| Crystal | Case | Functional | Shortest Hf-Ru distance from the solute [Å] | Q_Bader(Hf solute) [e] | Voronoi volume VV of solute Hf [Å^3] |
|---|---|---|---|---|---|
| Hf-doped (10-11)[1-210] symmetric tilt GB in hcp Ru | site of lowest segregation energy, one solute atom per 0.66 nm² | r²SCAN | 2.67 | 1.64 | 15.0 |